crystal, symmetry, case, method, remark, isotropic HFCC of magnesium-25 [MHz], ²⁵Mg axial hyperfine parameter b (A∥ = a + 2b) [MHz]
wurtzite AlN, -, "Mg_Al-Mg_Al complex, charge +1, spin 3/2, about C1 symmetry, nucleus: Mg with 4 N at 1.97 to 2.13 Å, part of the defect, 2.05 Å from the atom with the most spin", PBEsol on HSE06 geometries, not a gapped ground state in this method; the isotropic part lacks core polarization, 2.82, -0.43
BN, F-43m, "Be on B's site next to Mg on B's site, charge -1, spin 1/2, about Cs symmetry, nucleus: Mg with 4 N at 1.82 to 1.85 Å, part of the defect, 1.85 Å from the atom with the most spin", r²SCAN on HSE06 geometries, the isotropic part lacks core polarization, 2.31, -3.78